Computed values

monoclinic HfO2 (space group No. 14), Hf-site Ca complexed with Hf-site Si, net charge -2 e / r2SCAN (remark: such values missed their lab check, which had only other elements) / initial-state shift in Hf 4f core-electron binding energy (ΔCEBE) from its perfect-crystal value, for a single atom 3.8 Å from the defect center -0.81 eV / initial-state shift in Hf 4f core-electron binding energy (ΔCEBE) from its perfect-crystal value, for a single atom 4.5 Å from the defect center -0.37 eV
HfSiO4 (space group No. 141), Hf-site Y complexed with the O vacancy, net charge -1 e / r2SCAN (remark: such values missed their lab check, which had only other elements; the frozen core may make Hf's shifts 10 to 20% too large) / initial-state shift in Hf 4f core-electron binding energy (ΔCEBE) from its perfect-crystal value, for a single atom 2.9 Å from the defect center -0.40 eV